Simulation summary

Q: What does r²SCAN+rVV10 give for LaMnPS in P4/nmm, tetragonal (P = 4 GPa)?
A: The total magnetic moment per atom is 0.47 μB per atom.

Task: estimate the LDA result for AgPO2 in P4mm (remark: doubtful: it includes the strain energy of another functional's geometry).
Answer: enthalpy of formation -0.75 eV per atom